DFT results

crystal  space group  system  theory  remark  result
Ga3Co2V  No. 123  (110) surface, 7.9 Å slab  PET-OMat-S (machine-learned potential)  -  surface energy 1.4 J/m2
Ta3Nb3W2C4  P3m1  neutral C vacancy (next to 6 Ta), 48-atom cell, from the pure elements  BEEF-vdW  doubtful: it includes the strain energy of another functional's geometry  formation energy 2.9 eV
Al2Se3  Cmc21  -  r2SCAN+D3(BJ)  -  bulk modulus 39 GPa
Zn6MgSe7  No. 160  Va_Se (q = 0) (site 6 of 7), 42-atom simulation cell  HSE06  -  theoretical widest gap near the Fermi level 2.246 eV; theoretical gap between filled and empty levels 2.246 eV